tetragonal PtTa (#123) by SevenNet-l3i5 (machine-learned potential) => isotropic shear modulus μ (Hill approximation) 44.90 GPa, Young's modulus E in the Hill approximation 126.5 GPa, C11 237.1 GPa, C12 206.5 GPa, C13 229.8 GPa, C33 347.4 GPa